Task: estimate the r2SCAN result for LiIn2I3 (Pnma).
Answer: compression modulus 12 GPa

Task: estimate the r2SCAN+rVV10 result for La5Te7 (No. 2).
Answer: compression modulus 33 GPa

Q: What does r2SCAN+rVV10 give for InSb2Se4 (No. 166)?
A: The compression modulus is 37 GPa.

Q: What does r2SCAN give for thenardite (Na2SO4) (Fddd)?
A: The compression modulus is 48 GPa.
Experimentally, it has a bulk modulus of 43.4 GPa (thenardite, single crystal, 298 K, adiabatic).

Q: What does r2SCAN give for HfRu3B (No. 221)?
A: The compression modulus is 260 GPa.

Task: estimate the r2SCAN+U result for BaFeTeO6 (No. 149).
Answer: compression modulus 93 GPa

Task: estimate the r2SCAN+rVV10 result for PtSe4 (No. 14).
Answer: compression modulus 38 GPa

Task: estimate the r2SCAN+rVV10 result for Ca3Rh2Bi3 (No. 63).
Answer: compression modulus 65 GPa

Task: estimate the r2SCAN result for Ce3Cr2N6 (No. 139).
Answer: compression modulus 187 GPa

Q: What does r2SCAN give for Ni2VGa (No. 225)?
A: The compression modulus is 206 GPa.

Q: What does r2SCAN+rVV10 give for RbSmGeSe4 (P212121)?
A: The compression modulus is 24 GPa.

Q: What does r2SCAN+rVV10 give for HfTe4 (No. 124)?
A: The compression modulus is 32 GPa.